Calculated properties

Task: estimate the rev-vdW-DF2 result for the OH adsorbate on the CoAl(110) slab with mixed Al–Co termination and a pre-existing adlayer of 6.6 AlCl units per nm² (slab area 0.91 × 10⁻¹⁴ cm² per cell) (remark: this method missed its lab check on clean surfaces).
Answer: formation energy relative to H2O(g) and H2(g) -0.68 eV and change in adsorbate binding energy from the clean surface (positive = weakened, negative = strengthened) 0.19 eV

Q: What does optB88-vdW//rev-vdW-DF2 give for CCHCC adsorbed on Si-terminated HfSi(210) (axes b < c < a) (remark: the same calculation in rev-vdW-DF2 missed its lab check)?
A: The formation energy relative to CH4(g) and H2(g) is 5.86 eV.

Task: estimate the RPBE//rev-vdW-DF2 result for cyclo-CH(O)CHCHCHCHCH adsorbed on Ir(100) (remark: the same calculation in rev-vdW-DF2 missed its lab check).
Answer: ΔE_form with H2O, CH4 and H2 gases as the energy reference 7.50 eV

Task: estimate the optB88-vdW//rev-vdW-DF2 result for atomic H adsorbed on Al-terminated Al3Ta(110) precovered with 21.5 H per nm² (1.4 nm² cell) (remark: the same calculation in rev-vdW-DF2 missed its lab check on clean surfaces; the layer rearranges into a higher form than its reference, and a lower one may exist; the layer is metastable).
Answer: energy of formation from H2(g) 0.30 eV and change in adsorbate binding energy from the clean surface (positive = weakened, negative = strengthened) 0.25 eV

Q: What does HSE06 give for near-interface V_Al, Si3N4 on the polar faces of Al0.25Ga0.75N (3.9 Å into the Al0.25Ga0.75N from interface 2, the N face, (000-1), of Al0.25Ga0.75N against Si3N4, at a site bonded to 4 N, Fermi level at the VBM of Al0.25Ga0.75N, against fcc Al) (remark: one site in one model; a hybrid's energy for a metal is a doubtful reference; not checked against measurements)?
A: The E^f (q = +1) is 8.36 eV, the E^f (q = 0) is 9.43 eV and the E^f (q = -1) is 11.00 eV.

Task: estimate the optB88-vdW//rev-vdW-DF2 result for Al(N(CH3)2)Cl adsorbed on Al-terminated Ni2Al3(10-11) (remark: the same calculation in rev-vdW-DF2 missed its lab check).
Answer: energy of formation from Al(s), CH4(g), NH3(g), HCl(g) and H2(g) -1.58 eV

Task: estimate the HSE06 result for C interstitial near the amorphous Al2O3/amorphous InGaZn4O7 interface (1.8 Å into the amorphous InGaZn4O7 from interface 1, bonded to 3 O at charge +4, bonded to 1 O + 2 Zn at charge 0, Fermi level at the VBM of amorphous InGaZn4O7, against graphite) (remark: one site in one model; not checked against measurements).
Answer: E^f (q = +1) 2.02 eV

Task: estimate the rev-vdW-DF2 result for OH adsorbed on Mo(110) precovered with 6.2 I per nm² (1.12 nm² cell) (remark: this method missed its lab check on clean surfaces).
Answer: formation energy relative to H2O(g) and H2(g) -1.02 eV and change in adsorbate binding energy from the clean surface (positive = weakened, negative = strengthened) 0.39 eV

Task: estimate the HISS result for an interstitial O atom close to the interface between SiO2 and 4H-SiC(11-20) (0.8 Å past interface 1 into the amorphous SiO2, for q = +1 bound to 2 Si, for q = -2 bound to 2 Si, E_F at the 4H-SiC valence-band edge, reference O2 molecules) (remark: one site in one model; its rebonding leaves an atom further out short of a bond; the defect moves or rebonds away from this site; its depth differs with its charge; not checked against measurements).
Answer: E^f (q = -1) 1.36 eV

Q: What does RPBE//rev-vdW-DF2 give for the Ti(CH3C(CH3)O) surface species on Ti5Si3(0001) whose outermost layer consists of Si and Ti atoms (remark: the same calculation in rev-vdW-DF2 missed its lab check)?
A: The E_f (vs. Ti(s), CH4(g), H2O(g), H2(g)) is 1.73 eV.

Task: estimate the optB88-vdW//rev-vdW-DF2 result for AlHI adsorbed on the ZrAl3(110) surface, D0₂₃ structure, Al-terminated (remark: the same calculation in rev-vdW-DF2 missed its lab check).
Answer: energy of formation from Al(s) and HI(g) -2.01 eV

Q: What does RPBE//rev-vdW-DF2 give for PF2 surface species on a NiAl(100) slab with aluminum termination (remark: the same calculation in rev-vdW-DF2 missed its lab check; an adsorbate has partly split)?
A: The ΔE_form with HF, PH3 and H2 gases as the energy reference is -2.46 eV.

Task: estimate the r2SCAN+rVV10//rev-vdW-DF2 result for C2H5-precovered Ru(0001) (4.9 C2H5 per nm²) with adsorbed COOH (slab area 1.02 × 10⁻¹⁴ cm² per cell) (remark: the same calculation in rev-vdW-DF2 missed its lab check on clean surfaces; the layer has a lower arrangement that the search missed; the search may have missed a lower arrangement of the layer).
Answer: ΔE_form with H2O, CH4 and H2 gases as the energy reference 1.06 eV and change in adsorbate binding energy from the clean surface (positive = weakened, negative = strengthened) -0.05 eV

Task: estimate the HSE06 result for Ga-on-Si substitution near the SiO2/polar Al0.25Ga0.75N interfaces (3.7 Å into the amorphous SiO2 from interface 1, the metal face, (0001), of Al0.25Ga0.75N against SiO2, at a site bonded to 4 O, Fermi level at the VBM of Al0.25Ga0.75N, against α-Ga and Si) (remark: one site in one model; a hybrid's energy for a metal is a doubtful reference; not checked against measurements).
Answer: E^f (q = -1) 5.83 eV

Q: What does RPBE//rev-vdW-DF2 give for atomic H adsorbed on Al-terminated RuAl(100) precovered with 2.5 Me-amd per nm² (1.61 nm² cell, Me-amd: N,N'-dimethylacetamidinate) (remark: the same calculation in rev-vdW-DF2 missed its lab check on clean surfaces)?
A: The energy of formation from H2(g) is -0.23 eV.

Task: estimate the r2SCAN result for interstitial Li near the interface of SiO2 on Si3N4 (3.2 Å into the amorphous SiO2 from interface 2, bonded to 3 O at charge +1, Fermi level at the VBM of amorphous Si3N4, against bcc Li) (remark: one site in one model; not checked against measurements).
Answer: E^f (q = +1) -2.86 eV